crystal  system  functional  remark  result
(101)-oriented alpha-cristobalite SiO₂ with a silanol number of 4.9 OH/nm2 (all single silanols)  reaction O-BEt2* + NH3 → O-BEt(NH2)* + C2H6 (co-reactant's ligand exchange; following O-H* + BEt3 → O-BEt2* + C2H6; the grafted B is bonded to one O of the surface), cell area 1.63 nm²  transition-state theory on RPBE//r2SCAN+rVV10  r2SCAN+rVV10 missed its lab check on barriers  log10 surface reaction rate constant (s⁻¹, from the adsorbed state, 300 °C) -0.6; log10 surface reaction rate constant (s⁻¹, from the adsorbed state, 400 °C) 1.2
bare beta-Si₃N₄(0001)  reaction WF5* → WF4* + F* (further dissociation; following WF6 → WF5* + F*; the grafted W is bonded to three N of the surface), 1.50 nm² supercell  transition-state theory on r2SCAN+rVV10  not checked against measurements; the starting surface has a lower form  log k (base 10, s⁻¹), 100 °C 2.3; log k (base 10, s⁻¹), 200 °C 4.5; log k (base 10, s⁻¹), 300 °C 6.0; log k (base 10, s⁻¹), 400 °C 7.0